Simulation summary

According to r2SCAN+rVV10, a Mg atom (bonded to 4 N, and to O of the surface) of intact adsorbed bis(N,N'-diisopropylacetamidinato)magnesium on α-cristobalite SiO2(101) slab with single (Q3) silanols at a coverage of 4.9 nm⁻² (areal coverage of 0.61 per square nanometer) (remark: at best metastable, as a reacted form is lower) has a shortest bond length Mg-N of 2.09 Å, a longest bond length Mg-N of 2.32 Å, a bond length Mg-O (to the surface) of 2.12 Å and a height above the adsorbate-free surface's top heavy atom of 1.8 Å.